First-principles data

Ni1 O7 Si2 Sr2 (P$\bar{4}$2$_{1}$m)
functional: PBE+U
formation enthalpy: -3.0 eV/atom

Bi1 Ga1 Ir2 (P$\bar{6}$m2)
functional: PET-OMAD-S (machine-learned potential)
formation enthalpy: 0.0 eV/atom

Ca3 Mn1 O8 Si2 (C2/c)
functional: PBE+U
formation enthalpy: -3.2 eV/atom

alpha-cristobalite SiO2 (P41212)
functional: DFT (PBEsol)
formation enthalpy: -2.9 eV/atom
experiment: formation enthalpy = -909 kJ/mol (α-cristobalite, 298 K)

V2TaTiC4 (C2/m)
functional: r2SCAN meta-GGA
remark: doubtful: it includes the strain energy of another functional's geometry
formation enthalpy: -0.7 eV/atom

W2SSeTe2 (P3m1)
functional: rev-vdW-DF2
formation enthalpy: -0.4 eV/atom

C5 Ge1 Pb6 (Pmm2)
functional: DFT (PBEsol)
formation enthalpy: 1.3 eV/atom

Al5 As6 Ga1 (P31m)
functional: PET-MAD-S 1.6 (machine-learned potential)
formation enthalpy: -0.6 eV/atom

6H-carborundum, P63mc symmetry prior to optimization
functional: LAK
remark: doubtful: it includes the strain energy of another functional's geometry
formation enthalpy: -0.3 eV/atom
experiment: formation enthalpy = -65.2 kJ/mol (6H, 298 K)

Sn2ZrTiO6 (Pmm2)
functional: MACE-MPA-0 (machine-learned potential)
remark: doubtful: it relaxed to a cell whose proportions differ from the given one's by over 8%
formation enthalpy: -2.5 eV/atom

iron monoboride (I4$_{1}$/amd)
functional: DFT (PBE)
formation enthalpy: -0.4 eV/atom
experiment: FeB (orthorhombic, Pnma): formation enthalpy = -71.2 kJ/mol, or -0.369 eV/atom

Mo3Se5S, sheet
functional: DFT-LDA
remark: doubtful: it includes the strain energy of another functional's geometry
formation enthalpy: -0.7 eV/atom

Al5InWO12 (P1)
functional: DFT (PBE)
formation enthalpy: -2.5 eV/atom

Ge2 Ni1 Pd1 (P2$_{1}$/m)
functional: SevenNet-l3i5 (machine-learned potential)
formation enthalpy: -0.4 eV/atom

B1 S1 W4 (I$\bar{4}$m2)
functional: DFT (PBE)
formation enthalpy: 0.4 eV/atom

Bi1 Pb1 Sb1 Te4 (I$\bar{4}$m2)
functional: r2SCAN meta-GGA
formation enthalpy: -0.2 eV/atom

Mo1 Nb1 Se2 Te2 (Pm)
functional: PBE+D3(BJ)
formation enthalpy: -0.5 eV/atom

PbSnO2 (P4mm)
functional: DFT-LDA
remark: doubtful: it includes the strain energy of another functional's geometry
formation enthalpy: -1.4 eV/atom

Ge1 Hf2 Se2 Si1 (P$\bar{4}$m2)
functional: r2SCAN meta-GGA
formation enthalpy: -1.1 eV/atom

C1 N1 Ru2 Ti2 (I$\bar{4}$m2)
functional: DFT (PBEsol)
formation enthalpy: -0.5 eV/atom

Ge1 Hf1 O6 Si1 (P2)
functional: PW91
remark: doubtful: it includes the strain energy of another functional's geometry
formation enthalpy: -2.5 eV/atom

aluminum orthotantalate (P2/c)
functional: r2SCAN meta-GGA
remark: doubtful: it includes the strain energy of another functional's geometry
formation enthalpy: -3.2 eV/atom

Cu1 Mo1 (R$\bar{3}$m)
functional: DFT (PBE)
formation enthalpy: 0.4 eV/atom

Co2 Pt1 Si6 (P$\bar{3}$m1)
functional: r2SCAN meta-GGA
formation enthalpy: -0.4 eV/atom

Al1 Ga7 Sb8 (P3m1)
functional: PW91
remark: doubtful: it includes the strain energy of another functional's geometry
formation enthalpy: -0.2 eV/atom

Co3 Mn3 Si2 (P$\bar{4}$m2)
functional: DFT (PBEsol)
formation enthalpy: -0.3 eV/atom

C5 Mo1 Ta4 (R$\bar{3}$m)
functional: revPBE
remark: doubtful: it includes the strain energy of another functional's geometry
formation enthalpy: -0.5 eV/atom

Cs3 Nb1 O8 (I$\bar{4}$2m)
functional: MACE-MPA-0 (machine-learned potential)
formation enthalpy: -1.5 eV/atom

In4GaAlN6 (P3m1)
functional: DFT (PBEsol)
formation enthalpy: -0.3 eV/atom

Au1 Cu1 Si4 Zr2 (P$\bar{4}$m2)
functional: DFT (PBEsol)
formation enthalpy: -0.6 eV/atom

Bi1 Ga1 Ni6 (Pmm2)
functional: DFT (PBE)
formation enthalpy: 0.0 eV/atom

B5 In1 N6 (P3m1)
functional: PET-MAD-S 1.6 (machine-learned potential)
remark: doubtful: it includes the strain energy of another functional's geometry
formation enthalpy: -0.7 eV/atom